Computed values

compound, system, theory, remark, "log10 of the reaction probability per collision from the gas (300 °C, if the layer doesn't block it)"
dissociation of adsorbed NH3 into adsorbed NH2 and H on O-precovered Ru(0001) (11.8 O atoms per nm²), 1.02 nm² cell, harmonic transition-state theory on RPBE//rev-vdW-DF2, any barrier to entering the layer is left out, -10.2
decomposition of surface-bound MoCl4 to surface-bound MoCl3 and Cl on Mo(110) already carrying 8.0 Cl adatoms per nm², 1.12 nm² cell, harmonic transition-state theory on optB88-vdW//rev-vdW-DF2, "the same calculation in rev-vdW-DF2 missed its lab check on clean surfaces' barriers; the barrier may be far too high, as the path may not begin at the reactant's lowest pose; any barrier to entering the layer is left out; may be too fast, as any rise to the separated fragments isn't counted", -7.2